Simulation summary

CoPtNiAl3 (P4mm, No. 99); r²SCAN; E_form: -0.74 eV atom⁻¹
VCrC (P3m1, No. 156); r²SCAN; E_form: -0.28 eV atom⁻¹
Al3Ru2 (P-3m1); PET-OMat-S (machine-learned potential); E_form: -0.42 eV atom⁻¹
Ba2SrPbS4 (P2/m); GGA-PBEsol; E_form: -1.77 eV atom⁻¹
Ga3Al2P2Sb3 (R3m, No. 160); PET-MAD-S 1.6 (machine-learned potential); E_form: -0.36 eV atom⁻¹
CsCaP (P4/nmm, No. 129); BEEF-vdW; E_form: -0.83 eV atom⁻¹
SrAu2Al3 (P6/mmm, No. 191); GGA-PBEsol; E_form: -0.56 eV atom⁻¹
K2MnF2Cl4 (I4/mmm, No. 139); HSE; E_form: -1.91 eV atom⁻¹
MgZr2C (R3m, No. 160); GGA-PBEsol; E_form: -0.51 eV atom⁻¹
NbVAu2 (P4/mmm, No. 123); PET-OMat-S (machine-learned potential); E_form: -0.02 eV atom⁻¹
Sn2Zn2Se3Te (Cm, No. 8); GGA-PBEsol; E_form: -0.39 eV atom⁻¹
Y3PS2 (P-3m1, No. 164); PBEsol+SOC (remark: doubtful: it includes the strain energy of another functional's geometry); E_form: -2.02 eV atom⁻¹
ZnAlB4 (Immm, No. 71); GGA-PBEsol; E_form: 0.09 eV atom⁻¹
BeCdGe2As4 (I-4); LDA; E_form: -0.08 eV atom⁻¹
Zr3MoIr2 (Cmmm, No. 65); mBEEF; E_form: -0.69 eV atom⁻¹
Hf5ZrAuSn (Pmm2, No. 25); r²SCAN; E_form: -0.30 eV atom⁻¹
carborundum (SiC) (P6_3/mmc, No. 194); SevenNet-l3i5 (machine-learned potential); E_form: 0.61 eV atom⁻¹; vs lab value: SiC (phase not stated): formation enthalpy = -15 kcal/mol (298 K)
BiGaO3 (R-3); revTPSS (remark: doubtful: it includes the strain energy of another functional's geometry); E_form: -1.48 eV atom⁻¹
Sn3P4 (P-43m, No. 215); r²SCAN; E_form: 0.04 eV atom⁻¹
Hf2ZnGa5 (Cmmm, No. 65); GGA-PBEsol; E_form: -0.36 eV atom⁻¹
In2GaAlAs4 (Amm2, No. 38); PET-OMAD-S (machine-learned potential); E_form: -0.27 eV atom⁻¹
YSc2Al3N6 (P-3m1, No. 164); r2SCAN+rVV10; E_form: -1.67 eV atom⁻¹
Cu2PdZn3 (P4/mmm); r²SCAN; E_form: -0.26 eV atom⁻¹
SrGeCl (R-3m, No. 166); GGA-PBEsol; E_form: -1.49 eV atom⁻¹